Computed values

At the ωB97M-V/SMD//B3LYP-D4 level, the aqueous cleavage of the Al-O bond of Al(OH)2(H2O)-OAl(OH)2(H2O) (a cluster model of Al2O3) by HO2⁻ (keeping its O-O bond) (3 further explicit waters, etchant at 1 mol/L, a path on which the metal first binds the new group) (remark: this method missed its lab check; the metal has fewer neighbors than in many solids, so may react far more easily than its film; the metal may hold too few waters; ωB97M-V's barriers on metals are below measured ones; forms with a further bridge, which can be much lower, were left out) shows a continuum solvation part of the Gibbs energy barrier at 25 °C of 5.8 kJ/mol, a zero-point part of the Gibbs energy barrier at 25 °C of -6.8 kJ/mol, a thermal enthalpy part of the Gibbs energy barrier at 25 °C of -1.2 kJ/mol and an entropic (-TΔS) part of the Gibbs energy barrier at 25 °C of 2.3 kJ/mol.

At the ωB97M-V/SMD//B3LYP-D4 level, the aqueous oxidation of the Ge-Ge bond of GeH(GeH3)2-GeH3 (a cluster model of germanium) by peracetic acid (3 further explicit waters, etchant at 1 mol/L, one-step oxidation) (remark: this method missed its lab check; B3LYP-D4 and ωB97M-V disagree, so the saddle may be misplaced; probably too high, as this functional overestimates saddles with a long O-O bond; ωB97M-V's barriers for Ge and SiGe are far above those from measured etch rates) shows a continuum solvation part of the Gibbs energy barrier at 25 °C of -14.6 kJ/mol and a zero-point part of the Gibbs energy barrier at 25 °C of -1.1 kJ/mol.

According to ωB97M-V/SMD//B3LYP-D4, breaking of the Hf–O bond of cluster Hf(OH)₃–OAl(OH)₂(H₂O) (model of doped or mixed HfO₂) by OH⁻ ions in water (with 3 extra water molecules treated explicitly, 1 mol L⁻¹ etchant, via hydrolysis) (remark: this method missed its lab check; the metal has fewer neighbors than in many solids, so may react far more easily than its film; the metal may hold too few waters; ωB97M-V's barriers on metals are below measured ones; forms with a further bridge, which can be much lower, were left out) has a continuum solvation part of the Gibbs energy barrier at 25 °C of -37.7 kJ/mol, a zero-point part of the Gibbs energy barrier at 25 °C of 0.2 kJ/mol, a thermal enthalpy part of the Gibbs energy barrier at 25 °C of -3.1 kJ/mol and an entropic (-TΔS) part of the Gibbs energy barrier at 25 °C of 6.9 kJ/mol.

At the ωB97M-V/SMD//B3LYP-D4 level, Ge–Ge oxidation by H₂O₂(aq) in the Ge(GeH₃)₃-GeH₃ cluster model of Ge (one-step oxidation, [etchant] = 1 M, 3 extra explicit H2O) (remark: this method missed its lab check; ωB97M-V's barriers for Ge and SiGe are far above those from measured etch rates) shows a continuum solvation part of the Gibbs energy barrier at 25 °C of 39.5 kJ/mol, a zero-point part of the Gibbs energy barrier at 25 °C of 0.7 kJ/mol and a thermal enthalpy part of the Gibbs energy barrier at 25 °C of -1.7 kJ/mol.

At the ωB97M-V/SMD//B3LYP-D4 level, the wet-etch step in which aqueous HF₂⁻ breaks the Y-O bond of the Y₂O₃ cluster model Y(OH)₂(H₂O)-OY(OH)₂(H₂O) (3 added explicit waters, c(etchant) = 1 mol/L, via initial addition of the new group to the metal) (remark: this method missed its lab check; the metal has fewer neighbors than in many solids, so may react far more easily than its film; the metal may hold too few waters; ωB97M-V's barriers on metals are below measured ones; forms with a further bridge, which can be much lower, were left out) shows a continuum solvation part of the Gibbs energy barrier at 25 °C of -25.6 kJ/mol, a zero-point part of the Gibbs energy barrier at 25 °C of -4.7 kJ/mol, a thermal enthalpy part of the Gibbs energy barrier at 25 °C of -2.5 kJ/mol and an entropic (-TΔS) part of the Gibbs energy barrier at 25 °C of 2.8 kJ/mol.